Simulation summary

compound; symmetry; case; theory; remark; result
monoclinic ZrO2; P21/c; N on O's site next to Nb on Zr's site, in its lowest form at each charge; r2SCAN; "the pair may not be bound; not checked against measurements"; "trace of the relaxation volume tensor for q = -2, EF at the VBM 5.9 Å^3; relaxation volume at charge -2, Fermi level at the bottom of the conduction band 5.7 Å^3"
hafnium silicate; I41/amd, tetragonal; N–N complex (N_O–N_O), ground-state structure at each charge state q; DD-r²SCAN; not checked against measurements; "Ω_rel at q = 0 1.6 Å^3; formation energy sensitivity to equibiaxial tensile strain in the (001) plane for the defect with charge 0, ∂E_form/∂ε 37 meV/%; minimum ∂E_form/∂ε over orientations, uniaxial tension along [100] with lateral relaxation, charge state 0 -11 meV/%; rate of change of the formation energy with uniaxial-stress tensile strain along [100], q = 0, highest value over orientations 46 meV/%"
wurtzite zinc oxide; P63mc, hexagonal; Ga–N complex (Ga_Zn–N_O), ground-state structure at each charge state q; HSE06; not checked against measurements; "Ω_rel at q = 0 -0.4 Å^3; formation energy sensitivity to equibiaxial tensile strain in the (001) plane for the defect with charge 0, ∂E_form/∂ε 6 meV/%; minimum ∂E_form/∂ε over orientations, uniaxial tension along [100] with lateral relaxation, charge state 0 1 meV/%; rate of change of the formation energy with uniaxial-stress tensile strain along [100], q = 0, highest value over orientations 3 meV/%"
Al3Nb; I4/mmm; off-center H on Al's site, the 4d Al site, D022 structure; r2SCAN; "another form may be the real one; another form has nearly the same energy"; "point-defect relaxation volume from a 256-site supercell calculation -2.7 Å^3; shortest defect–Al distance 2.09 Å; Bader charge of the H defect atom -0.63 e"
wurtzite GaN; P63mc; B on Ga's site next to Mg on Ga's site, in its lowest form at each charge; HSE06; not checked against measurements; "Ω_rel at q = 0 -3.6 Å^3; formation energy sensitivity to equibiaxial tensile strain in the (001) plane for the defect with charge 0, ∂E_form/∂ε 0 meV/%; minimum ∂E_form/∂ε over orientations, uniaxial tension along [100] with lateral relaxation, charge state 0 -25 meV/%; rate of change of the formation energy with uniaxial-stress tensile strain along [100], q = 0, highest value over orientations 40 meV/%"
HfO2; Pca21; Mg on Hf's site next to Ti on Hf's site, in its lowest form at each charge; r2SCAN; not checked against measurements; "trace of the relaxation volume tensor for q = -2, EF at the VBM -1.2 Å^3; relaxation volume at charge -2, Fermi level at the bottom of the conduction band -4.7 Å^3; strain derivative of the defect formation energy, dE_f/dε, for biaxial tension in the (001) plane, q = -2, EF at the VBM 55 meV/%; slope of defect formation energy vs. tensile strain, uniaxial stress along [100], charge -2, Fermi level at the valence band edge 38 meV/%"
theta-aluminum oxide; -; Hf–Hf complex (Hf_Al–Hf_Al), ground-state structure at each charge state q; HSE06; not checked against measurements; "trace of the relaxation volume tensor for q = +1, EF at the VBM 22.4 Å^3; relaxation volume at charge +1, Fermi level at the bottom of the conduction band 29.7 Å^3"
wurtzite AlN; P63mc; Be on Al's site next to Zr on Al's site, in its lowest form at each charge; r2SCAN; not checked against measurements; "Ω_rel at q = 0 3.7 Å^3; formation energy sensitivity to equibiaxial tensile strain in the (001) plane for the defect with charge 0, ∂E_form/∂ε -153 meV/%; minimum ∂E_form/∂ε over orientations, uniaxial tension along [100] with lateral relaxation, charge state 0 -56 meV/%; rate of change of the formation energy with uniaxial-stress tensile strain along [100], q = 0, highest value over orientations -52 meV/%"
4H-silicon carbide; -; Si–C complex (Si_C–C_i), ground-state structure at each charge state q; HSE06; not checked against measurements; "Ω_rel at q = 0 23.2 Å^3; formation energy sensitivity to equibiaxial tensile strain in the (001) plane for the defect with charge 0, ∂E_form/∂ε -833 meV/%; minimum ∂E_form/∂ε over orientations, uniaxial tension along [100] with lateral relaxation, charge state 0 -405 meV/%; rate of change of the formation energy with uniaxial-stress tensile strain along [100], q = 0, highest value over orientations -186 meV/%"
zinc-blende ZnSe; -; Cu atom occupying a Zn lattice site (Cu_Zn), ground-state structure at each charge state q; DD-r²SCAN; not checked against measurements; "trace of the relaxation volume tensor for q = -1, EF at the VBM -4.8 Å^3; relaxation volume at charge -1, Fermi level at the bottom of the conduction band -16.0 Å^3; strain derivative of the defect formation energy, dE_f/dε, for biaxial tension in the (001) plane, q = -1, EF at the VBM 16 meV/%; slope of defect formation energy vs. tensile strain, uniaxial stress along [110], charge -1, Fermi level at the valence band edge 8 meV/%"
Nb; Im-3m; Au on Nb's site next to a vacancy of Nb, in the lowest form on its migration path; RPBE; the same calculation in PBEsol missed its lab check; relaxation volume ΔV_rel -8.8 Å^3
cubic boron nitride; -; Pd interstitial defect (Pd_i), lowest-energy state along the hop path; HSE06; not checked against measurements; Ω_rel at q = 0 22.0 Å^3
diamond-cubic Ge; Fd-3m; Ag on Ge's site, in its lowest form at each charge; DD-r²SCAN; the spin is unsure; "trace of the relaxation volume tensor for q = +1, EF at the VBM 5.4 Å^3; relaxation volume at charge +1, Fermi level at the bottom of the conduction band 13.1 Å^3; (dE_f/dε_∥)_min over orientations, (001) biaxial strain, tension positive, q = +1, EF = E_VBM -100 meV/%; max. slope of formation energy vs. (001) biaxial tensile strain across orientational variants of the defect, q = +1, EF = VBM 103 meV/%; rate of change of the formation energy with uniaxial-stress tensile strain along [110], q = +1, Fermi energy at the valence band edge, lowest value over orientations -49 meV/%; strain coefficient of the formation energy (tension positive) for uniaxial loading along [110] with free lateral relaxation, most positive over orientations, charge +1, Fermi level at EV 51 meV/%"
beta-Ga2O3; C2/m; Fe on Ga's site next to S on O's site, in its lowest form at each charge; r2SCAN; not checked against measurements; "trace of the relaxation volume tensor for q = -1, EF at the VBM 15.4 Å^3; relaxation volume at charge -1, Fermi level at the bottom of the conduction band 8.2 Å^3"
c-boron arsenide; -; As–Be complex (As_B–Be_B), ground-state structure at each charge state q; DD-r²SCAN; not checked against measurements; "Ω_rel at q = 0 22.8 Å^3; minimum dE_f/dε over defect orientations for biaxial tensile strain in the (001) plane, charge state 0 -324 meV/%; max. slope of formation energy vs. (001) biaxial tensile strain across orientational variants of the defect, charge 0 -305 meV/%; minimum ∂E_form/∂ε over orientations, uniaxial tension along [110] with lateral relaxation, charge state 0 -170 meV/%; rate of change of the formation energy with uniaxial-stress tensile strain along [110], q = 0, highest value over orientations -130 meV/%"
cubic diamond (carbon); -; Bi–vacancy pair (Bi_C–V_C), lowest-energy state along the hop path; PBEsol; "depends on the cell's size; the same calculation in r2SCAN missed its lab check"; "trace of the relaxation volume tensor for q = -1, EF at the VBM 13.7 Å^3; relaxation volume at charge -1, Fermi level at the bottom of the conduction band 12.9 Å^3"
quartz-type germania; -; Mg atom occupying a Ge lattice site (Mg_Ge), ground-state structure at each charge state q; DD-r²SCAN; "a doubtful state; not checked against measurements"; "Ω_rel at q = 0 -7.2 Å^3; formation energy sensitivity to equibiaxial tensile strain in the (001) plane for the defect with charge 0, ∂E_form/∂ε 71 meV/%; minimum ∂E_form/∂ε over orientations, uniaxial tension along [100] with lateral relaxation, charge state 0 -49 meV/%; rate of change of the formation energy with uniaxial-stress tensile strain along [100], q = 0, highest value over orientations 121 meV/%"
diamond cubic Si; Fd-3m; Bi on Si's site next to Pt on Si's site, in its lowest form at each charge; HSE06; the spin is unsure; "trace of the relaxation volume tensor for q = +1, EF at the VBM 13.7 Å^3; relaxation volume at charge +1, Fermi level at the bottom of the conduction band 10.9 Å^3; strain derivative of the defect formation energy, dE_f/dε, for biaxial tension in the (001) plane, q = +1, EF at the VBM -106 meV/%; rate of change of the formation energy with uniaxial-stress tensile strain along [110], q = +1, Fermi energy at the valence band edge, lowest value over orientations -110 meV/%; strain coefficient of the formation energy (tension positive) for uniaxial loading along [110] with free lateral relaxation, most positive over orientations, charge +1, Fermi level at EV 11 meV/%"